HSE06 (partly with r2SCAN force constants) + T-matrix and Boltzmann transport run on diamond cubic Si, Bi substitutional (Bi_Si), charge state +1, free-carrier scattering neglected, defect concentration 1 × 10²⁰ cm⁻³ (remark: the same calculation in r2SCAN missed its lab check on dopants that give free carriers; from a small supercell, whose images affect the defect strongly) finished: phonon thermal conductivity at 200 K = 78.9 W m⁻¹ K⁻¹, phonon thermal conductivity at 400 K = 50.7 W m⁻¹ K⁻¹, phonon thermal conductivity at 600 K = 37.8 W m⁻¹ K⁻¹
transition-state theory with Eckart tunneling on PW6B95-D3(BJ)//ωB97X-D3(BJ) run on ligand-exchange pathway from CrO2Cl2 + Zn(C2H5)2 to CrO2(C2H5)Cl + Zn(C2H5)Cl in the gas phase (remark: not checked against measurements) finished: decadic logarithm of the reaction rate constant in cm³ per molecule per second at 100 °C in the high-pressure limit = -17.6, decadic logarithm of the reaction rate constant in cm³ per molecule per second at 200 °C in the high-pressure limit = -17.2, decadic logarithm of the reaction rate constant in cm³ per molecule per second at 300 °C in the high-pressure limit = -16.9, decadic logarithm of the reaction rate constant in cm³ per molecule per second at 400 °C in the high-pressure limit = -16.7
LAK on r2SCAN geometries run on InGaZnO4 in a low-density amorphous state at 5.53 g/cm³, O atom (bonded to 1 Ga and 2 Zn; 2.93 Å from the defect) at an O vacancy holding one H (charge +1; as H on metal; the missing O was bonded to 2 In and 1 Ga; nearest metals Ga at 2.0 Å, In at 2.1 Å, In at 2.7 Å, Ga at 3.0 Å and Zn at 3.3 Å) (remark: such values missed their lab check; a learned potential made the glass) finished: electric quadrupole coupling constant C_Q of the O-17 nucleus = 4.85 MHz
optB88-vdW//r2SCAN+rVV10 run on bare (110) face of molybdenum, MoO2Cl2 adsorbed on a full inhibitor layer of butyl(dimethylamino)dimethylsilane (bound by SiMe2(nBu)(NMe2) → SiC8H20N* + ½ H2; 2.0 per nm²), cell footprint 1.54 nm² (remark: not checked against measurements; the adsorbed precursor is ionized, so this holds only at about one per cell) finished: molecular ΔE_ads (negative for binding) = -1.21 eV
r2SCAN+rVV10 run on Mo-substituted orthorhombic Pca2_1 HfO2 (Mo on 12.5% of cation sites) compensated by vacancies on 6.25% of cation sites, fully relaxed, one Hf26Mo4O64 SQS, uniform switching through the tetragonal P4_2/nmc structure (remark: the tetragonal structure is distorted) finished: mean distance moved by the anions relative to the cations = 0.444 angstrom, effective anion charge averaged over the switching path = -1.94 e
transition-state theory with Eckart tunneling on ωB97M-V//ωB97X-D3(BJ) run on gas-phase silyl group transfer between AlH(CH3)2 and SiH2Cl2 producing AlH(SiHCl2)(CH3) and CH4 (remark: not checked against measurements) finished: decadic logarithm of the reaction rate constant in cm³ per molecule per second at 100 °C in the high-pressure limit = -32.6, decadic logarithm of the reaction rate constant in cm³ per molecule per second at 200 °C in the high-pressure limit = -28.9, decadic logarithm of the reaction rate constant in cm³ per molecule per second at 300 °C in the high-pressure limit = -26.3, decadic logarithm of the reaction rate constant in cm³ per molecule per second at 400 °C in the high-pressure limit = -24.5
PBEsol at r2SCAN's lattice run on monoclinic HfO2 (space group P21/c), C-Si pair (C_O–Si_Hf), charge +3, at a 3-fold site of O, C1 symmetry, local vibrational mode: the highest of 2, mainly a stretch of O-C (remark: its lab check passed, but had no case like this) finished: ω_harm = 1249 cm⁻¹
rev-vdW-DF2//r2SCAN+rVV10 run on β-Si3N4(0001) surface terminated with 6.0 F and 6.0 NH per nm², reaction Si* + F* + Sn(acac)2(g) → Si(acac)* + SnF(acac)(g) at a top Si atom (originally bonded to 3 N and 1 F), simulation cell with a 1.50 nm² cross-section parallel to the surface (remark: not checked against measurements) finished: ΔE_uptake of the ligand = 0.35 eV
r2SCAN meta-GGA run on face-centered cubic Rh, Mn substitutional (Mn_Rh) (remark: the same calculation in PBEsol missed its lab check) finished: triply degenerate eigenvalue of the elastic dipole tensor (> 0 for dilatation of the crystal) = 0.1 eV
RPBE on r2SCAN geometries run on uncovered W(100) substrate, one impact of a neutral 15 eV He atom, incident along the normal, on a line that passes 1.19 Å from W at the top and 1.11 Å from W 1.5 Å below the top, slab at 0 K, at the moment of the greatest force on the projectile (remark: not checked against measurements; one trajectory, not a mean) finished: PE vs. resting slab + distant projectile = 10.44 eV
r2SCAN ΔSCF on r2SCAN+rVV10 geometries run on bare CoSi2(111), ending in a Si-Co-Si trilayer, surface Si atom (bonded to 3 Co, and to N of the adsorbate; 0.2 Å above the adsorbate-free surface's top heavy atom) beside intact adsorbed Co(CO)3(NO), coverage 0.91 per nm² (remark: its lab check passed, but had no case like this; at best metastable, as a reacted form is lower) finished: Si 2p3/2 core-electron binding energy (CEBE) from EF on a scale anchored to one measured line = 99.31 eV, EB(Si 2p3/2) − EB(substrate Si 2p3/2) = -0.08 eV, Si 2p3/2 initial-state shift vs. the substrate line = 0.02 eV, final-state contribution to the Si 2p3/2 core-level shift relative to the substrate peak = -0.10 eV
r2SCAN+rVV10 run on free-standing (211) slab of antipolar orthorhombic (Pbca) Hf0.5Zr0.5O2 with 5 cation layers, indexed with a = 10.0 Å, b = 5.2 Å, c = 5.1 Å, alternating Hf/Zr layers, coverage of 8 H2O per 90 Å² surface cell on each side (remark: not checked against measurements) finished: surface stress fxx (x along the 7.29 Å cell edge, tensile > 0) = 0.61 N/m, surface stress component perpendicular to the 7.29 Å axis (positive in tension) = -0.02 N/m, shear surface stress abs(f12) (axis 1 along the 7.29 Å lattice vector) = 0.02 N/m